Simulation summary

r2SCAN gives Mg$_{2}$In (P-62m) an energy release (−ΔE) on reactive uptake of N$_{2}$ of 4.25 eV per molecule and a first-step N$_{2}$ uptake by mass of 5.7 %.
r2SCAN predicts that ordered Ta$_{0.5}$Nb$_{0.5}$Tc (Fm-3m) has an energy release (−ΔE) on reactive uptake of N$_{2}$ of 3.66 eV per molecule and a first-step N$_{2}$ uptake by mass of 3.0 %.
r2SCAN predicts that Sc4Pd7Ge6 (Im-3m) has an energy release (−ΔE) on reactive uptake of N$_{2}$ of 4.55 eV per molecule and a first-step N$_{2}$ uptake by mass of 4.1 %.
r2SCAN predicts that Sr$_{2}$CuSi (P2$_{1}$/m) has an energy release (−ΔE) on reactive uptake of N$_{2}$ of 4.32 eV per molecule and a first-step N$_{2}$ uptake by mass of 3.5 %.
r2SCAN predicts that Mn6FeCo (P4/mmm) has an energy release (−ΔE) on reactive uptake of N$_{2}$ of 3.10 eV per molecule and a first-step N$_{2}$ uptake by mass of 3.2 %.
r2SCAN gives Mg$_{2}$PtSi (P6$_{3}$/mmc) an energy release (−ΔE) on reactive uptake of N$_{2}$ of 4.84 eV per molecule and a first-step N$_{2}$ uptake by mass of 4.7 %.
r2SCAN gives Sr2Ni3Si2 (Pmma) an energy release (−ΔE) on reactive uptake of N$_{2}$ of 4.28 eV per molecule and a first-step N$_{2}$ uptake by mass of 3.4 %.
r2SCAN predicts that MgMnGe (P4/nmm) has an energy release (−ΔE) on reactive uptake of N$_{2}$ of 2.82 eV per molecule and a first-step N$_{2}$ uptake by mass of 6.1 %.
r2SCAN predicts that Sr$_{2}$Rh$_{2}$Si (C2/c) has an energy release (−ΔE) on reactive uptake of N$_{2}$ of 3.66 eV per molecule and a first-step N$_{2}$ uptake by mass of 0.9 %.
r2SCAN predicts that Mn2VGa (Fm-3m) has an energy release (−ΔE) on reactive uptake of N$_{2}$ of 4.09 eV per molecule and a first-step N$_{2}$ uptake by mass of 6.1 %.
r2SCAN predicts that TaIr$_{2}$Zn (I4/mmm) has an energy release (−ΔE) on reactive uptake of N$_{2}$ of 3.10 eV per molecule and a first-step N$_{2}$ uptake by mass of 1.1 %.